atomic hydrogen on the silicon-terminated (112) face of tetragonal WSi₂ precovered with fluorine at 16.9 atoms/nm², 1.24 nm² cell by rev-vdW-DF2 (remark: the surface itself rearranges; the layer rearranges into a lower form than its reference; the layer has a lower arrangement that the search missed; may include a further rebuilding of the surface) => net Bader charge on the adsorbate -0.29 e, work function change on adsorption -0.11 eV, highest harmonic wavenumber of the adsorbate 1886 cm-1
zircon-type hafnium(IV) silicate, P(Si)–V(Hf) pair, charge 0, spin 1/2, about C1 symmetry, nucleus: Hf with 8 O at 2.10 to 2.27 Å, 4.55 Å from the atom with the most spin by DFT-HSE06 (remark: this charge is never the stable one) => net spin on the atom (in its Voronoi cell) -0.001 electrons, net d spin on the atom (in its PAW sphere) -0.001 electrons
SiH3SiH2 adsorbed on Co/Si-terminated CoSi(100) precovered with 0.6 iPr-dad per nm², 1.56 nm² cell, iPr-dad: 1,4-diisopropyl-1,4-diazabutadiene by r2SCAN+rVV10//rev-vdW-DF2 (remark: the same calculation in rev-vdW-DF2 missed its lab check on clean surfaces; the slab's lower magnetic state isn't used) => formation energy (against SiH4(g) and H2(g)) -2.98 eV
In₂O₃ (Ia-3) at a substitutional Ce doping level of 1.9×10²¹/cm³ (6.25% of In positions), periodic array of neutral dopants, site beside 6 O, at the undoped r2SCAN lattice, site symmetry 2 by DFT-r2SCAN (remark: the same calculation in HSE06 missed its lab check; another form is close in energy, and other methods may prefer it; dopant states pin the Fermi level, so the carrier count is an estimate) => change from spin-orbit coupling in the optical effective mass (undoped host with as many electrons in rigid bands) 0.0 %
cubic diindium trioxide, Ni(In) center, S6-symmetric In site, charge -1, 2 unpaired electrons, no free-carrier scattering by r2SCAN + T-matrix and Boltzmann transport (remark: this method missed its lab check on dopants that give free carriers; the defect's scattering is probably a little low; leaves out scattering by the defect's spin or reorientation) => lattice thermal conductivity at 300 K (1e17 defects/cm³) 13.4 W/(m K), lattice thermal conductivity at 300 K (1e18 defects/cm³) 13.4 W/(m K), lattice thermal conductivity at 300 K (1e19 defects/cm³) 13.4 W/(m K), lattice thermal conductivity at 300 K (1e20 defects/cm³) 12.9 W/(m K), lattice thermal conductivity at 300 K (1e21 defects/cm³) 10.5 W/(m K)
rhombohedral dibismuth triselenide (Bi₂Se₃) (space group R3̄m), cleavage along the (0001) plane, tetradymite structure, cut between atomic planes 2.80 Å apart, with Se outermost on both sides by r2SCAN+rVV10 => traction (at a rigid opening of 0.15 Å) 0.57 GPa, traction (at a rigid opening of 0.3 Å) 0.92 GPa, traction (at a rigid opening of 0.45 Å) 1.13 GPa, traction (at a rigid opening of 0.6 Å) 1.23 GPa, traction (at a rigid opening of 0.8 Å) 1.27 GPa, traction (at a rigid opening of 1.05 Å) 1.19 GPa
the reaction Rh(CH2CHCH2)* → Rh* + CH2CHCH2* on Si-terminated MnP-type RhSi(011) (axes b < a < c) precovered with 15.2 Si per nm², 1.58 nm² cell by harmonic transition-state theory on rev-vdW-DF2 (remark: this method missed its lab check on clean surfaces' barriers; the saddle has no imaginary mode on a rigid slab; the surface itself rearranges) => log10 of the forward rate constant in s⁻¹ (200 °C) 8.1, log10 of the forward rate constant in s⁻¹ (300 °C) 9.0, log10 of the forward rate constant in s⁻¹ (400 °C) 9.6, log10 of the backward rate constant in s⁻¹ (300 °C, per site at unit coverages) 9.0
magnesium monoxide (MgO), Li(Mg)–Hᵢ pair, charge -1, spin 1/2, about C3v symmetry, nucleus: O with 1 H at 1.90 Å and 5 Mg at 1.98 to 2.14 Å, 1.9 Å from the atom with the most spin, mean of 3 alike by DFT-HSE06 (remark: this charge is never the stable one) => isotropic ¹⁷O hyperfine coupling a -109 MHz, axial ¹⁷O hyperfine coupling b (A∥ = a + 2b) -21.5 MHz, quadrupole coupling eQVzz/h of ¹⁷O 0.63 MHz, field-gradient asymmetry η 0.73, net spin on the atom (in its Voronoi cell) 0.128 electrons, net s spin on the atom (in its PAW sphere) 0.013 electrons
substrate-free HfO₂ film 5 cation layers thick, cut parallel to the (111) plane of the cubic Fm-3m crystal, with 1 HF taken up on each face per 44 Å² cell by r2SCAN+rVV10 (remark: not checked against measurements; the film left that phase as it relaxed, and what it became depends on the search) => excess stress per face along the cell's 7.13 Å edge (positive if tensile) 2.86 N/m, excess stress per face perpendicular to the cell's 7.13 Å edge (positive if tensile) 1.37 N/m, magnitude of the shear excess stress per face along the cell's 7.13 Å edge 0.39 N/m
rutile tin(IV) oxide, Cd(Sn) center, charge +1, spin 3/2, about C1 symmetry, nucleus: Sn with 6 O at 2.05 to 2.07 Å, 3.77 Å from the atom with the most spin, mean of 2 alike by DD-PBE0 on HSE06 geometries (remark: the isotropic part lacks core polarization) => isotropic ¹¹⁹Sn hyperfine coupling a 48.0 MHz, axial ¹¹⁹Sn hyperfine coupling b (A∥ = a + 2b) -1.08 MHz
aqueous-phase hydrolysis of the In-O linkage by water in the InF₂(H₂O)-OIn(OH)₂(H₂O) cluster representing In₂O₃, 3 further explicit waters, in pure water, hydrolysis by r2SCAN-D4/SMD//B3LYP-D4 (remark: this method missed its lab check; the change with temperature is unreliable; the metal has fewer neighbors than in many solids, so may react far more easily than its film; the metal may hold too few waters; ωB97M-V's barriers on metals are below measured ones; forms with a further bridge, which can be much lower, were left out) => log10 of the Eyring rate per bond in s⁻¹ (80 °C, in pure water) 6.6, log10 of the Eyring rate per bond in s⁻¹ (160 °C, in pure water) 7.7
Mo atom dissolved interstitially in amorphous CaMgSi₂O₆, charge 0, mean over cells by DD-PBE0 on r2SCAN geometries (remark: not checked against measurements; a learned potential made the glass) => barrier to migrate 10 Å from its lowest site 4.09 eV
monoclinic gallium sesquioxide, Ca(Ga)–Li(Ga) pair, charge -1, on the Ga site with 4 O at 1.84 to 1.87 Å and the Ga site with 6 O at 1.94 to 2.07 Å by DFT-r2SCAN (remark: such values missed their lab check) => initial-state O 1s binding-energy shift from the perfect crystal (one atom 1.4 Å from the defect's centre) 1.14 eV, initial-state O 1s binding-energy shift from the perfect crystal (one atom 1.8 Å from the defect's centre) -1.41 eV, initial-state O 1s binding-energy shift from the perfect crystal (one atom 2.4 Å from the defect's centre) 1.41 eV, initial-state O 1s binding-energy shift from the perfect crystal (one atom 2.7 Å from the defect's centre, the lower in value of 2 sorts there) -1.25 eV, initial-state O 1s binding-energy shift from the perfect crystal (one atom 2.7 Å from the defect's centre, the higher in value of 2 sorts there) -1.16 eV, initial-state O 1s binding-energy shift from the perfect crystal (one atom 2.9 Å from the defect's centre) -1.36 eV
short-circuited W(110)/HfO₂(001)/W(110) capacitor with a polar Pca2_1 film, 8 cation planes thick, bcc W strained to fit the film, abrupt single-domain model, polarization counted from cubic fluorite, with 1 O added for each outermost cation at its top interface, polarized toward the top interface by PBEsol on r2SCAN+rVV10 geometries (remark: the same calculation in HSE06 missed its lab check) => electron barrier (interface that the polarization points away from) 1.51 eV, electron barrier (interface that the polarization points toward) 1.54 eV, hole barrier (interface that the polarization points away from) 2.85 eV, hole barrier (interface that the polarization points toward) 2.82 eV
polar orthorhombic (Pca21) HfO2 with N on 3.12% of the anion sites and compensating vacancies on 1.56% of the O sites, (001) film at 0% biaxial strain, Hf32O61N2 cell, lowest unconstrained path found for polarization reversal in 32 formula units by HSE06 on r2SCAN+rVV10 geometries => theoretical band gap (at the transition state) 4.86 eV
MgCl₂(101̄4) surface, reaction Mg(acnac)* + Cl* + Hacnac(g) → Mg(acnac)2* + HCl(g) (acnac = 4-iminopent-2-en-2-olate) at a top Mg atom (originally bonded to 5 Cl), 1.56 nm² cell by ωB97M-V//r2SCAN+rVV10 (remark: not checked against measurements) => reaction energy of the ligand's uptake 0.07 eV